First-principles data

Ca3Sn2 (P43212) was studied in r²SCAN shifted to the HSE06 gap, where its long-wavelength refractive index equals 4.58, its optical dielectric constant equals 21.0, its 589 nm refractive index equals 3.58, its Δn(λ → ∞) equals 0.017, its birefringence at 589 nm equals 0.609 and its E_onset (direct absorption, α = 1/μm) equals 0.81 eV.
Li2FeF5 (Cmcm) was studied in r²SCAN+U shifted to the HSE06 gap, where its long-wavelength refractive index equals 1.46, its optical dielectric constant equals 2.12, its 589 nm refractive index equals 1.47, its Δn(λ → ∞) equals 0.035, its birefringence at 589 nm equals 0.038 and its Abbe number Vd equals 45.
KCdBe2F8 (C2/m) was studied in r²SCAN shifted to the HSE06 gap, where its long-wavelength refractive index equals 1.56, its optical dielectric constant equals 2.45, its 589 nm refractive index equals 1.64, its Δn(λ → ∞) equals 0.396, its birefringence at 589 nm equals 0.570 and its E_onset (direct absorption, α = 1/μm) equals 2.90 eV.
C12H20N2O5 (P-1) was studied in r²SCAN+rVV10 shifted to the HSE06 gap, where its long-wavelength refractive index equals 1.82, its optical dielectric constant equals 3.33, its 589 nm refractive index equals 2.00, its Δn(λ → ∞) equals 0.579, its birefringence at 589 nm equals 0.872 and its E_onset (direct absorption, α = 1/μm) equals 2.39 eV.
Within r²SCAN shifted to the HSE06 gap, K2Y2NpO6 (C2/m) is found to have a long-wavelength refractive index of 1.76, an optical dielectric constant of 3.09, a 589 nm refractive index of 1.78, a Δn(λ → ∞) of 0.117, a birefringence at 589 nm of 0.126 and an Abbe number Vd of 44.
Within r²SCAN shifted to the HSE06 gap, YRhNpO6 (P-31c) is found to have a long-wavelength refractive index of 2.36, an optical dielectric constant of 5.57, a 589 nm refractive index of 2.51, a Δn(λ → ∞) of 0.278, a birefringence at 589 nm of 0.369 and an Abbe number Vd of 9.4.
MgFeAlCr3O8 (P1) was studied in r²SCAN+U shifted to the HSE06 gap, where its long-wavelength refractive index equals 2.02, its optical dielectric constant equals 4.09, its 589 nm refractive index equals 2.08, its Δn(λ → ∞) equals 0.032, its birefringence at 589 nm equals 0.043 and its Abbe number Vd equals 23.
Experimentally, KAlSi3O8 (P-1) has a refractive index of 1.522 (microcline, at 589 nm) and a size of the birefringence of 0.008 (amazonite (feldspar), at 589 nm). Within r²SCAN shifted to the HSE06 gap, microcline KAlSi3O8 is found to have a long-wavelength refractive index of 1.51, an optical dielectric constant of 2.27, a 589 nm refractive index of 1.52, a Δn(λ → ∞) of 0.006, a birefringence at 589 nm of 0.006 and an Abbe number Vd of 84.
Tl3NpO6 (Fm-3m) was studied in r²SCAN shifted to the HSE06 gap, where its long-wavelength refractive index equals 2.60, its optical dielectric constant equals 6.74, its 589 nm refractive index equals 2.90, its E_onset (direct absorption, α = 1/μm) equals 1.78 eV, its computed blueshift of the absorption onset from the bandgap equals 0.25 eV and its E_onset (direct absorption, α = 10/μm) equals 2.92 eV.
Within r²SCAN shifted to the HSE06 gap, LiLa(CN2)2 (P21/m) is found to have a long-wavelength refractive index of 2.04, an optical dielectric constant of 4.15, a 589 nm refractive index of 2.10, a Δn(λ → ∞) of 0.447, a birefringence at 589 nm of 0.496 and an Abbe number Vd of 24.
Ba3SiAs4 (Pnma) was studied in r²SCAN+rVV10 shifted to the HSE06 gap, where its long-wavelength refractive index equals 3.35, its optical dielectric constant equals 11.3, its 589 nm refractive index equals 4.20, its Δn(λ → ∞) equals 0.423, its birefringence at 589 nm equals 0.901 and its E_onset (direct absorption, α = 1/μm) equals 1.74 eV.
Within r²SCAN+rVV10 shifted to the HSE06 gap, SrCaSn2S4 (P2/m) is found to have a long-wavelength refractive index of 2.77, an optical dielectric constant of 7.69, a 589 nm refractive index of 3.08, a Δn(λ → ∞) of 0.014, a birefringence at 589 nm of 0.039 and an E_onset (direct absorption, α = 1/μm) of 2.28 eV.